Simulation summary

At the mBEEF level, Rh2Pt (100) (I4/mmm) (8.1 Å thin film) shows an E_vac − EF of 4.88 eV.
At the r2SCAN meta-GGA level, W5Si3-type V5Si3 (101) (8.4 Å thin film) shows an E_vac − EF of 4.35 eV.